First-principles data

When randomly distributed substitutional C on N sites in TaN (tantalum mononitride) [P-6m2, hexagonal] (N-site fraction 12%, overall site fraction 5.9/100) is calculated with PBEsol, the typical nearest-neighbour C–C separation is 2.95 Å, the typical nearest-neighbor distance from C to N is 2.87 Å, the typical nearest-neighbor distance from C to Ta is 2.21 Å, the typical nearest-neighbour N–N separation is 2.86 Å, the typical nearest-neighbor distance from N to Ta is 2.21 Å and the typical nearest-neighbour Ta–Ta separation is 2.86 Å.
We ran PBEsol on carbon atoms inserted at random interstitial positions in RuAl (ruthenium monoaluminide) [Pm-3m, cubic] (concentration of 6.1 per 100 host sites) and found that its typical nearest-neighbour C–C separation is 3.83 Å, its typical nearest-neighbor distance from C to Al is 1.94 Å, its typical nearest-neighbor distance from C to Ru is 2.01 Å, its typical nearest-neighbour Al–Al separation is 2.91 Å, its typical nearest-neighbor distance from Al to Ru is 2.55 Å and its typical nearest-neighbour Ru–Ru separation is 2.90 Å.
When carbon atoms inserted at random interstitial positions in NiSi (nickel monosilicide) [Pnma, orthorhombic] (6.2 per 100 lattice sites, initial site selected by a machine-learning potential) is calculated with PBEsol (remark: the interstitials may not be on their most stable site; many defects may have changed form on relaxing; a cell changed shape, which a film might not allow), the typical nearest-neighbour C–C separation is 3.05 Å, the typical nearest-neighbor distance from C to Ni is 1.99 Å, the typical nearest-neighbor distance from C to Si is 1.88 Å, the typical nearest-neighbour Ni–Ni separation is 2.56 Å, the typical nearest-neighbor distance from Ni to Si is 2.26 Å and the typical nearest-neighbour Si–Si separation is 2.63 Å.
When amorphous Mo65C35 (melt-quenched) is calculated with PBEsol (remark: some light atoms bonded to each other; a learned potential made the glass), the typical distance from each C atom to its closest C neighbor is 2.88 Å, the typical distance from C to its nearest Mo neighbor is 2.07 Å and the typical distance from each Mo atom to its closest Mo neighbor is 2.66 Å.
We ran PBEsol on randomly placed interstitial C atoms in Ir [Fm-3m] (12.0 per 100 lattice sites) and found that its typical nearest-neighbour C–C separation is 2.91 Å, its typical nearest-neighbor distance from C to Ir is 2.00 Å and its typical nearest-neighbour Ir–Ir separation is 2.66 Å.